Task: estimate the r2SCAN+rVV10 result for Y–Gd co-doped polar o-phase Hf0.5Zr0.5O2 (Pca2_1) with Y on 3.12% and Gd on 3.12% of cation sites, compensated by vacancies on 1.56% of O sites (zero external stress, random alloy modelled by one Hf15Zr15YGdO63 SQS) (remark: not checked against measurements).
Answer: bulk modulus (Voigt–Reuss–Hill average) 211 GPa and shear modulus G (VRH) 105 GPa

Task: estimate the r2SCAN+rVV10 result for tetragonal (P42/nmc) ZrO2 with Lu on 6.25% of the cation sites and compensating vacancies on 1.56% of the O sites (stress-free, one quasi-random Zr30Lu2O63 cell) (remark: not checked against measurements).
Answer: bulk modulus (Voigt–Reuss–Hill average) 194 GPa and shear modulus G (VRH) 78 GPa

Q: What does LDA give for polar o-Hf0.5Zr0.5O2 co-doped with cation-site Al (12.5%) and anion-site F (6.25%) (zero external stress, random alloy modelled by one Hf14Zr14Al4O60F4 SQS) (remark: not checked against measurements; a more distorted form of the stress-free polar phase is lower; uncertain, as one strain is very soft)?
A: The bulk modulus (Voigt–Reuss–Hill average) is 200 GPa and the shear modulus G (VRH) is 91 GPa.

Q: What does PBEsol give for polar orthorhombic (Pca21) Hf0.5Zr0.5O2 with Al on 6.25% of the cation sites, Y on 6.25% of the cation sites and compensating vacancies on 3.12% of the O sites (stress-free, one quasi-random Hf14Zr14Al2Y2O62 cell) (remark: not checked against measurements; uncertain, as one strain is very soft)?
A: The bulk modulus (Voigt–Reuss–Hill average) is 193 GPa and the shear modulus G (VRH) is 78 GPa.

Q: What does r2SCAN+rVV10 give for Ge:ZrO2, monoclinic P21/c, with Ge on 3.12% of cation sites and uncompensated V_O on 3.12% of O sites (zero external stress, random alloy modelled by one Zr31GeO62 SQS) (remark: not checked against measurements)?
A: The bulk modulus (Voigt–Reuss–Hill average) is 169 GPa and the shear modulus G (VRH) is 85 GPa.

Q: What does PBEsol give for Gd–Si co-doped polar o-phase ZrO2 (Pca2_1) with Gd on 6.25% and Si on 3.12% of cation sites, compensated by vacancies on 1.56% of O sites (zero external stress, random alloy modelled by one Zr29Gd2SiO63 SQS) (remark: not checked against measurements)?
A: The bulk modulus (Voigt–Reuss–Hill average) is 193 GPa and the shear modulus G (VRH) is 83 GPa.

Task: estimate the PBEsol result for o-HfO2:Zr (Pca2₁, 25% of cations) with the dopants filling successive neighbouring cation planes stacked along [100] (relaxed lattice, Hf24Zr8O64 simulation cell) (remark: not checked against measurements).
Answer: bulk modulus (Voigt–Reuss–Hill average) 218 GPa and shear modulus G (VRH) 112 GPa

Q: What does PBEsol give for Mg/Nb co-substituted Pca2₁ ZrO2 (Mg on 3.12% of cation sites, Nb on 6.25% of cation sites) (zero external stress, random alloy modelled by one Zr29Nb2MgO64 SQS) (remark: not checked against measurements)?
A: The bulk modulus (Voigt–Reuss–Hill average) is 199 GPa and the shear modulus G (VRH) is 100 GPa.